Q: What does DFT (r2SCAN) give for silver antimony selenide (P4/mmm) (ε_[110] = -0.75%, uniaxial)?
A: The volume is 23.4 Å³ per atom.